{"formula": "Cd3Sn2Se2Te3", "sg": "C2/m, no. 12", "xc": "LDA", "density of states within about 0.2 eV of the Fermi level [states/eV per atom]": 0.194}
{"formula": "CdPbBiSb", "sg": "I212121, no. 24", "xc": "PET-OMat-S (machine-learned potential)", "volume [Å³ per atom]": 39.7}
{"formula": "yttrium heptatantalate", "sg": "P-6c2, no. 188", "case": "(0001) plane strained biaxially by +1.5%", "xc": "HSE", "theoretical smallest direct gap [eV]": 4.782}
{"formula": "C7H8O2Te", "sg": "P-1, no. 2", "xc": "r2SCAN+D3(BJ)", "lattice constant a [Å]": 7.758, "lattice constant b [Å]": 7.978, "lattice constant c [Å]": 8.010, "density [g/cm³]": 2.194, "mean distance to the nearest neighbour [Å]": 1.202, "shortest distance from O to its first shell of neighbours [Å]": 1.238}
{"formula": "C16H22S8", "sg": "P-1, no. 2", "xc": "HSE06+D3(BJ)", "remark": "doubtful: the cell isn't fully relaxed", "theoretical smallest direct gap [eV]": 1.903}
{"formula": "Mn2Pd4InSn", "sg": "R-3m, no. 166", "case": "spins antiparallel between neighbouring (0001) planes", "xc": "GGA-PBEsol", "magnetic moment [μB per atom]": 0.00}
{"formula": "Ag3NO4", "sg": "P-43m, no. 215", "xc": "MACE-MPA-0 (machine-learned potential)", "remark": "without LO-TO splitting", "highest zone-center phonon [cm⁻¹]": 722}
{"formula": "Hg2Zn4SeTe5", "sg": "P3m1", "xc": "PET-OMat-S (machine-learned potential)", "remark": "without LO-TO splitting", "highest zone-center phonon [cm⁻¹]": 204}
{"formula": "BaSb3", "sg": "P21/c", "case": "-3.6% biaxial strain in the (001) plane, other dimensions held", "xc": "HSE", "theoretical smallest direct gap [eV]": 0.947, "energy relative to the unstrained cell [meV/atom]": 19.13, "mean in-plane stress, positive in tension [GPa]": -2.523}
{"formula": "Ga2B3N3P2", "sg": "I-4m2, no. 119", "case": "under 6 GPa pressure", "xc": "GGA-PBEsol", "change in volume [%]": -3.056}
{"formula": "Cu4AgAl5", "sg": "P4/mmm", "case": "+2.4% uniaxial strain along [110]", "xc": "HSE", "density of states within about 0.2 eV of the Fermi level [states/eV per atom]": 0.258, "uniaxial stress, positive in tension [GPa]": 3.295}
{"formula": "Ag2POF5", "sg": "Imm2, no. 44", "case": "same cell size and shape as Ag2AsOF5", "xc": "GGA-PBEsol", "remark": "doubtful", "hole mass (harmonic mean over directions) [m_e]": 6.211}